When indium gallium nitride (InGa2N3) (space group No. 156) is calculated with PBE+D3(BJ), the theoretical band gap is 0.54 eV.